First-principles data

compound, symmetry, functional, remark, heat of formation [eV atom⁻¹], experiment
trigonal Cr6SnSi, P-3, DFT-LDA, doubtful: it includes the strain energy of another functional's geometry, 0.0, -
trigonal AgAuNiSn, P3m1, AM05, -, 0.1, -
tetragonal CaIrFeP2, I-4m2, DFT-LDA, -, -0.9, -
Pt12FeNi2, I4/m, SevenNet-0 (machine-learned potential), -, 0.0, -
hexagonal Mg6ZnGa2, P-62m, GGA-PBEsol, -, -0.1, -
AuInGeS4, I-4, r2SCAN meta-GGA, -, -0.4, -
tetragonal Ta2Pd2AlIn, P-4m2, r2SCAN meta-GGA, -, -0.2, -
tetragonal Ag5Mn2Sb, I4mm, r2SCAN+rVV10, doubtful: it includes the strain energy of another functional's geometry, 0.1, -
monoclinic Cu2PbS3, Cc, N12, doubtful: it includes the strain energy of another functional's geometry, -0.1, -
TaF3Br, C2/m, SevenNet-0+D3(BJ) (machine-learned potential), doubtful: it relaxed to a cell whose proportions differ from the given one's by over 8%, -2.4, -
CdZn2S2Se, R3m, PBEsol+D3(BJ), doubtful: it includes the strain energy of another functional's geometry, -0.7, -
monoclinic C10H8N3O6V, C2, r2SCAN+D3(BJ), -, -0.6, -
trigonal CaH2Te2, P-3m1, r2SCAN+rVV10, -, -0.6, -
ZrMnGe, P-62m, mBEEF, doubtful: it includes the strain energy of another functional's geometry, -0.7, -
LaNiGaSi, Cmcm, r2SCAN meta-GGA, -, -0.8, -
orthorhombic TiC, Cmmm, HSE06 hybrid DFT, -, -0.2, "TiC (Fm-3m): formation enthalpy -184.1 kJ/mol (298.15 K, oxygen bomb calorimetry)"